Compound; Symmetry; Case; Theory; Result
MgCoAl4; No. 63; elements: metals; r2SCAN meta-GGA; energy of the cheapest swap of two unlike atoms 0.32 eV
double perovskite Sr2GdRuO6; -; -; r2SCAN meta-GGA; magnetic moment 0.00 μB per atom
alpha-ThSi2-type LaSi2; -; -; r2SCAN meta-GGA; volume 21.9 Å³ per atom
B4C; No. 8; (010) surface; r2SCAN meta-GGA; surface energy 3.80 J/m²
YInTe2; No. 166; -; r2SCAN+rVV10; bulk modulus 33 GPa
TaW4; No. 87; -; r2SCAN meta-GGA; volume 16.2 Å³ per atom
Ti3Ta2MoB4; No. 38; (010) surface; r2SCAN meta-GGA; work function 3.70 eV
Li16Mn7MoTe8O48; R3; -; r2SCAN+U; "density 5.19 g/cm³; energy above competing phases 76 meV/atom"